First-principles data

N12-SX predicts that monoclinic VSnPtS₆ (space group Cm, No. 8) has a maximum site-projected spin moment of 0.974 μ_B.
r2SCAN+D4 gives SbSeBr (space group P63mc) (on the lattice of SbSeCl) a calculated min. direct gap of 1.004 eV.